Simulation summary

amorphous Zr2Al2O7, one Ne atom, at one cell's bottleneck, in a ring of 4 Al, 1 Zr and 5 O atoms, centred 0.91 Å from the nearest atom of the undisturbed glass, closest contact Ne to O 2.24 Å by transition-state theory on r²SCAN+rVV10 (remark: not checked against measurements; a learned potential made the glass; bonds of the glass change; uncertain by an order of magnitude or more; a real film may be far more permeable) → log₁₀ gas permeability in mol·m/(m²·s·Pa), that cell, dilute limit, 25 °C -68.5, log₁₀ gas permeability in mol·m/(m²·s·Pa), that cell, dilute limit, 200 °C -48.5, log₁₀ gas permeability in mol·m/(m²·s·Pa), that cell, dilute limit, 400 °C -38.3
Si52N56H16 supercell representing Si-rich amorphous SiN:H with 13 at% H, one NH3 molecule, at one cell's bottleneck, in a ring of 10 Si and 6 N atoms, centred 1.33 Å from the nearest atom of the undisturbed glass, closest contact H to H 1.65 Å by transition-state theory on r²SCAN+rVV10 (remark: not checked against measurements; the glass is a bond-switching model; may hold only below about 10^5 Pa; for the intact gas, which may also react with the glass; a lower path may be missing; uncertain by an order of magnitude or more; a real film may be far more permeable) → log₁₀ gas permeability in mol·m/(m²·s·Pa), that cell, dilute limit, 25 °C -48.5
hydrogenated amorphous silicon carbonitride (a-SiCN:H, 39 at.% H, Si36N22C28H54 cell), one CO2 molecule, at one cell's bottleneck, in a ring of 14 Si, 8 C and 6 N atoms, centred 1.98 Å from the nearest atom of the undisturbed glass, closest contact O to H 2.27 Å by transition-state theory on r²SCAN+rVV10 (remark: not checked against measurements; the glass is a bond-switching model; for the intact gas, which may also react with the glass; uncertain by an order of magnitude or more; a real film may be far more permeable) → log₁₀ gas permeability in mol·m/(m²·s·Pa), that cell, dilute limit, 200 °C -17.7, log₁₀ gas permeability in mol·m/(m²·s·Pa), that cell, dilute limit, 400 °C -16.9
glassy Ta3N5, one Ar atom by transition-state theory on rev-vdW-DF2 on r²SCAN+rVV10 geometries (remark: not checked against measurements; a learned potential made the glass; uncertain by an order of magnitude or more; a real film may be far more permeable; in some cells a lower path may be missing, or what the saddle joins is unconfirmed, or the barrier is only a lower bound for its path) → log₁₀[P/(mol m⁻¹ s⁻¹ Pa⁻¹)] for the dilute gas at 25 °C, 5-cell median -108.4, log₁₀[P/(mol m⁻¹ s⁻¹ Pa⁻¹)] for the dilute gas at 200 °C, 5-cell median -73.7, log₁₀[P/(mol m⁻¹ s⁻¹ Pa⁻¹)] for the dilute gas at 400 °C, 5-cell median -56.1
glassy GeSe2, one Kr atom by transition-state theory on r²SCAN+rVV10 (remark: not checked against measurements; a learned potential made the glass; uncertain by an order of magnitude or more; a real film may be far more permeable; in some cells one of the path's saddles is unconfirmed, so the barrier may be too low) → log₁₀[P/(mol m⁻¹ s⁻¹ Pa⁻¹)] for the dilute gas at 25 °C, 5-cell median -29.9, log₁₀[P/(mol m⁻¹ s⁻¹ Pa⁻¹)] for the dilute gas at 200 °C, 5-cell median -24.0, log₁₀[P/(mol m⁻¹ s⁻¹ Pa⁻¹)] for the dilute gas at 400 °C, 5-cell median -21.0
amorphous As2Se3, one triplet O2 molecule by transition-state theory on r²SCAN on r²SCAN+rVV10 geometries (remark: not checked against measurements; a learned potential made the glass; the search can miss sites where the gas takes an electron or reacts; uncertain by an order of magnitude or more; a real film may be far more permeable; in some cells a lower path may be missing, or the top is approximate, as no saddle converged, or what the saddle joins is unconfirmed, or the barrier is only a lower bound for its path, or one of the path's saddles is unconfirmed, so the barrier may be too low) → log₁₀[P/(mol m⁻¹ s⁻¹ Pa⁻¹)] for the dilute gas at 25 °C, 5-cell median -31.0, log₁₀[P/(mol m⁻¹ s⁻¹ Pa⁻¹)] for the dilute gas at 200 °C, 5-cell median -25.0, log₁₀[P/(mol m⁻¹ s⁻¹ Pa⁻¹)] for the dilute gas at 400 °C, 5-cell median -21.9
glassy CaMgSi2O6, one H2O molecule by transition-state theory on rev-vdW-DF2 on r²SCAN+rVV10 geometries (remark: not checked against measurements; a learned potential made the glass; may hold only below about 10^-7 Pa; for the intact gas, which may also react with the glass; uncertain by an order of magnitude or more; a real film may be far more permeable; in some cells the gas reacts beyond the saddle, or a lower path may be missing, or one of the path's saddles is unconfirmed, so the barrier may be too low) → log₁₀[P/(mol m⁻¹ s⁻¹ Pa⁻¹)] for the dilute gas at 25 °C, 5-cell median -26.7
glassy Y2Si2O7, one N2 molecule, at one cell's bottleneck, in a ring of 4 Y, 2 Si and 6 O atoms, centred 1.15 Å from the nearest atom of the undisturbed glass, closest contact N to O 2.32 Å by transition-state theory on r²SCAN+rVV10 (remark: not checked against measurements; a learned potential made the glass; bonds of the glass change; a lower path may be missing; uncertain by an order of magnitude or more; a real film may be far more permeable) → log₁₀ gas permeability in mol·m/(m²·s·Pa), that cell, dilute limit, 25 °C -71.1, log₁₀ gas permeability in mol·m/(m²·s·Pa), that cell, dilute limit, 200 °C -50.6, log₁₀ gas permeability in mol·m/(m²·s·Pa), that cell, dilute limit, 400 °C -40.2, log₁₀ gas permeability in mol·m/(m²·s·Pa), that cell, dilute limit, 900 °C -29.6